Calculated properties

Cu(111) (clean surface), O atom (bonded to 3 Cu of the surface; one of 2 alike) of the adsorbed product of the step O2 → O* + O* (O2 dissociates at its O-O bond), surface coverage 1.14 nm⁻² / PBEsol ΔSCF on r2SCAN+rVV10 geometries (remark: not checked against measurements; the product may have lower forms) / EB(O 1s) + Φ(adsorbate-free surface) − EB(O 1s of O bonded to 2 H in gas-phase H2O): -5.65 eV